DFT results

According to rev-vdW-DF2, CH₂CHCH* dissociation to CH₂CHC* + H* at the (111) surface of platinum has a C-H separation at the saddle point for the dissociating bond of 1.51 Å, a magnitude of the imaginary frequency at the transition state in the rigid-slab approximation of 788 1/cm, a net QTAIM charge on the adsorbate in the transition state of -0.08 e and a ZPVE correction to the forward barrier height of -0.12 eV. At the rev-vdW-DF2 level, the reaction Mo(C6H6)* → Mo(cyclo[CCHCHCHCHCH])* + H* on Mo/Si-terminated tetragonal MoSi2(110) shows a C-H separation at the saddle point for the dissociating bond of 1.71 Å, a magnitude of the imaginary frequency at the transition state in the rigid-slab approximation of 891 1/cm, a net QTAIM charge on the adsorbate in the transition state of -0.23 e and a ZPVE correction to the forward barrier height of -0.17 eV. According to rev-vdW-DF2, the reaction Rh(EtCp)(cod)* → Rh(cyclo[C(CHCH3)CHCHCHCH])(cod)* + H* on Rh(211) precovered with 7.9 NH per nm² (1.78 nm² cell, cod: 1,5-cyclooctadiene) has a C-H separation at the saddle point for the dissociating bond of 1.54 Å, a magnitude of the imaginary frequency at the transition state in the rigid-slab approximation of 855 1/cm, a net QTAIM charge on the adsorbate in the transition state of -0.07 e and a ZPVE correction to the forward barrier height of -0.16 eV. At the rev-vdW-DF2 level, CH₂NH* → CHNH* + H* on Al/Cu-terminated θ-CuAl₂(101) shows a C-H separation at the saddle point for the dissociating bond of 1.62 Å, a magnitude of the imaginary frequency at the transition state in the rigid-slab approximation of 827 1/cm, a net QTAIM charge on the adsorbate in the transition state of -1.36 e and a ZPVE correction to the forward barrier height of -0.19 eV. According to rev-vdW-DF2, the reaction Ni(CH3CH(CH2)CH3)(tmeda)Cl* → Ni(CH3C(CH2)CH3)(tmeda)Cl* + H* on Al-terminated Ni2Al3(10-11) (tmeda: tetramethylethylenediamine) (remark: further bonds break past the saddle) has a C-H separation at the saddle point for the dissociating bond of 1.80 Å, a magnitude of the imaginary frequency at the transition state in the rigid-slab approximation of 396 1/cm, a net QTAIM charge on the adsorbate in the transition state of -0.90 e and a ZPVE correction to the forward barrier height of -0.14 eV. According to rev-vdW-DF2, the reaction Sc(acac)3* → Sc(CH3C(O)CHC(CH2)O)(acac)2* + H* on Al/Sc-terminated Al3Sc(111) precovered with 1.5 acac per nm² (2.03 nm² cell, acac: acetylacetonate) (remark: the barrier may be too high, as the path starts above the reactants' lowest state; the layer rearranges into a higher form than its reference, and a lower one may exist) has a C-H separation at the saddle point for the dissociating bond of 1.61 Å, a magnitude of the imaginary frequency at the transition state in the rigid-slab approximation of 960 1/cm, a net QTAIM charge on the adsorbate in the transition state of -3.89 e and a ZPVE correction to the forward barrier height of -0.19 eV. At the rev-vdW-DF2 level, the elementary step CH₃CH(CH₃)OH* → CH₃CH(CH₂)OH* + H* on CO-covered Ru(0001) with 9.8 preadsorbed CO per nm² (lateral cell area: 1.02 nm²) shows a C-H separation at the saddle point for the dissociating bond of 1.57 Å, a magnitude of the imaginary frequency at the transition state in the rigid-slab approximation of 738 1/cm, a net QTAIM charge on the adsorbate in the transition state of 0.08 e and a ZPVE correction to the forward barrier height of -0.15 eV. According to rev-vdW-DF2, the surface reaction Co(CH₂CHCH₂)(CO)₃* → Co(CH₂CHCH)(CO)₃* + H* on CoSi (100), Co/Si-terminated, carrying 15.4 H per nm² beforehand (lateral cell area: 1.56 nm²) has a C-H separation at the saddle point for the dissociating bond of 1.47 Å, a magnitude of the imaginary frequency at the transition state in the rigid-slab approximation of 527 1/cm, a net QTAIM charge on the adsorbate in the transition state of -0.63 e and a ZPVE correction to the forward barrier height of -0.12 eV. At the rev-vdW-DF2 level, the reaction Ir(MeCp)(chd)* → Ir(cyclo[CH2CHCHCHCHCH])(MeCp)* + H* on Ir(211) precovered with 7.7 CO per nm² (1.82 nm² cell, chd: 1,3-cyclohexadiene) shows a C-H separation at the saddle point for the dissociating bond of 1.43 Å, a magnitude of the imaginary frequency at the transition state in the rigid-slab approximation of 561 1/cm, a net QTAIM charge on the adsorbate in the transition state of 0.21 e and a ZPVE correction to the forward barrier height of -0.11 eV. At the rev-vdW-DF2 level, the reaction Ni(CH2CHCH2)(Cp)* → Ni(CH2CHCH)(Cp)* + H* on Al/Ni-terminated NiAl(110) precovered with 3.0 (Cp) per nm² (1.64 nm² cell) (remark: the barrier may be too high, as the path starts above the reactants' lowest state) shows a C-H separation at the saddle point for the dissociating bond of 1.65 Å, a magnitude of the imaginary frequency at the transition state in the rigid-slab approximation of 761 1/cm, a net QTAIM charge on the adsorbate in the transition state of -0.26 e and a ZPVE correction to the forward barrier height of -0.20 eV. According to rev-vdW-DF2, the loss of one H atom from adsorbed CH₂CHCCH to the Si/Ti-terminated Ti₅Si₃(0001) surface, leaving CH₂CHCC* and H* (remark: the program warned about an electronic state) has a C-H separation at the saddle point for the dissociating bond of 1.56 Å, a magnitude of the imaginary frequency at the transition state in the rigid-slab approximation of 680 1/cm, a net QTAIM charge on the adsorbate in the transition state of -1.83 e and a ZPVE correction to the forward barrier height of -0.16 eV. At the rev-vdW-DF2 level, CH₃N(C)CH₂C(CH₃)O* dissociation to CH₃N(C)CH₂C(CH₂)O* + H* at the (111) surface of nickel shows a C-H separation at the saddle point for the dissociating bond of 1.41 Å, a magnitude of the imaginary frequency at the transition state in the rigid-slab approximation of 730 1/cm, a net QTAIM charge on the adsorbate in the transition state of -0.66 e and a ZPVE correction to the forward barrier height of -0.15 eV. According to rev-vdW-DF2, the dissociation of adsorbed Rh(CH₂CHCH₂)(CO)₂ into adsorbed Rh(CH₂CCH₂)(CO)₂ and adsorbed H on the Si-terminated (011) surface of MnP-type RhSi (b < a < c setting) precovered with 20.2 Rh per nm² (lateral cell area: 1.58 nm²) (remark: the surface itself rearranges) has a C-H separation at the saddle point for the dissociating bond of 1.61 Å, a magnitude of the imaginary frequency at the transition state in the rigid-slab approximation of 730 1/cm, a net QTAIM charge on the adsorbate in the transition state of -0.56 e and a ZPVE correction to the forward barrier height of -0.19 eV. At the rev-vdW-DF2 level, the surface reaction CH₂C(CH₂)N_ads → CH₂C(CH)N_ads + H_ads on NiSi(010) terminated by both Ni and Si atoms (axis convention b < a < c) (remark: the surface itself rearranges) shows a C-H separation at the saddle point for the dissociating bond of 2.02 Å, a magnitude of the imaginary frequency at the transition state in the rigid-slab approximation of 501 1/cm, a net QTAIM charge on the adsorbate in the transition state of -2.06 e and a ZPVE correction to the forward barrier height of -0.16 eV. According to rev-vdW-DF2, the reaction Co(tmeda)* → Co(CH3N(CH3)CH2CHN(CH3)CH3)* + H* on Co/Si-terminated CoSi2(110) (tmeda: tetramethylethylenediamine) has a C-H separation at the saddle point for the dissociating bond of 1.77 Å, a magnitude of the imaginary frequency at the transition state in the rigid-slab approximation of 755 1/cm, a net QTAIM charge on the adsorbate in the transition state of 0.04 e and a ZPVE correction to the forward barrier height of -0.21 eV. According to rev-vdW-DF2, the step in which adsorbed CH₃NC(CH₃)O and adsorbed O react to give adsorbed CH₃C(O)NCH₂ and adsorbed OH on Co(0001) has a C-H separation at the saddle point for the dissociating bond of 1.45 Å, a length of the forming H-O bond in the transition state of 1.20 Å, a magnitude of the imaginary frequency at the transition state in the rigid-slab approximation of 1264 1/cm, a net QTAIM charge on the adsorbate in the transition state of -1.42 e and a ZPVE correction to the forward barrier height of -0.15 eV.